Computed values

We ran r2SCAN on Mn2AlSi (I4/mmm) and found that its length of lattice vector a is 3.713 Å, its c-axis length is 7.176 Å, its density ρ is 5.537 g/cm^3, its ⟨d$_{NN}$⟩ is 2.582 Å and its minimum interatomic distance is 2.582 Å.

We ran HSE06 on the (110) surface of BaSrIn (F-43m) (14.4 Å film) and found that its computed band gap is 0.00 eV.

When the Cd$_2$ZnSeTe$_2$ (010) surface (No. 8) (film 4.4 angstroms in thickness) is calculated with HSE06, the computed band gap is 2.92 eV.

We ran PBEsol on Sc3Pd2Zn3 (P-62m) and found that its DOS within ~0.4 eV of E$_F$ is 0.670 states/eV per atom.

When the BeZnTe$_2$ (11$\bar{2}$0) surface (No. 156) (film 10.3 angstroms in thickness) is calculated with r2SCAN+rVV10, the conduction band minimum below the vacuum level is 3.21 eV.

We ran HSE12s+SOC on the PtGaGe (110) surface (No. 216) (film 6.3 angstroms in thickness) and found that its E$_{vac}$ − E$_F$ is 4.71 eV.

When the (110) surface of Ti5Ru4Rh (P4/mmm) (4.3 Å film) is calculated with HSE06, the computed band gap is 0.00 eV.

When a neutral vacant titanium site (VTi) (site 2 of 2) in Ti$_6$ZnBi (No. 187) (calculated in a cell of 24 atoms) is calculated with r2SCAN, the DOS within ~0.4 eV of E$_F$ is 1.126 states/eV per atom.